{"compound": "BaScPt2Zn", "space_group": "I-4m2", "method": "r²SCAN+SOC", "density of states within about 0.2 eV of the Fermi energy [states/eV per atom]": 0.562}
{"compound": "Ta3Co2In3", "space_group": "P-62m", "method": "LDA", "density of states within about 0.2 eV of the Fermi energy [states/eV per atom]": 0.847, "degree of spin polarisation around EF [%]": -6.89, "maximum local spin moment [μB]": 0.357}
{"compound": "Ga4NAs3", "space_group": "Amm2", "method": "WC", "density of states within about 0.2 eV of the Fermi energy [states/eV per atom]": 0.142}
{"compound": "Na2CdSbH", "space_group": "P4/mmm", "method": "GGA-PBEsol", "density of states within about 0.2 eV of the Fermi energy [states/eV per atom]": 0.169}